DFT results

Task: estimate the DFT (PBEsol) result for BaIn2O4 in P21/m.
Answer: isochoric thermal pressure coefficient γV at 300 K calculated with PBEsol 2.75 MPa/K